[r²SCAN] TiCo4Al (space group F-43m): magnetization M = 0.88 μ_B/atom
[r²SCAN] RbKFeO3 (space group P-1): average spin moment per Fe atom including induced moments = 3.87 Bohr magnetons